α-quartz silica, Cu interstitial, charge 0, spin 1/2, about C2 symmetry, nucleus: O with 2 Si at 1.61 to 1.62 Å, 3.35 Å from the atom with the most spin, mean of 2 alike by HSE (remark: this charge is never the stable one) → smallest-magnitude principal value of the ¹⁷O hyperfine tensor -6.06 MHz, principal component of A(¹⁷O) with the second-largest magnitude -6.14 MHz, principal component of A(¹⁷O) with the largest absolute value -8.33 MHz, A_iso^core(¹⁷O) 0.28 MHz
monoclinic hafnium oxide (P2_1/c), As on the O site, charge +2, spin 1/2, on the O site with 3 Hf at a mean 2.08 Å, about C1 symmetry, nucleus: O with 4 Hf at 2.13 to 2.28 Å, 2.79 Å from the atom with the most spin by HSE (remark: this charge is never the stable one) → smallest-magnitude principal value of the ¹⁷O hyperfine tensor -13.4 MHz, principal component of A(¹⁷O) with the second-largest magnitude -13.6 MHz, principal component of A(¹⁷O) with the largest absolute value -32.2 MHz, A_iso^core(¹⁷O) 4.84 MHz
alpha-Al2O3 (R-3c), vacancy of Al, charge +2, spin 3/2, about C1 symmetry, nucleus: O with 4 Al at 1.86 to 1.98 Å, 2.3 Å from the atom with the most spin by HSE (remark: a lower, rearranged state exists; the state is in doubt) → smallest-magnitude principal value of the ¹⁷O hyperfine tensor -1.95 MHz, principal component of A(¹⁷O) with the second-largest magnitude -2.03 MHz, principal component of A(¹⁷O) with the largest absolute value -23.7 MHz, A_iso^core(¹⁷O) 5.91 MHz